| Formula | System | Theory | Remark | Thermodynamically stable charge state for E<sub>F</sub> at the GaAs valence band maximum [e] | Equilibrium charge state with E<sub>F</sub> at the conduction band edge of GaAs [e] |
|---|---|---|---|---|---|
| an As vacancy near the interface of Al2O3 on Ga-terminated GaAs(001) | 1.7 Å into the GaAs from interface 1, the upper cation-terminated (001) face of GaAs against Al2O3 | HISS | one site in one model; shallow levels aren't counted; the defect moves or rebonds away from this site; includes a wider rearrangement of the stack; a lower state of another sort isn't counted | 1 | -3 |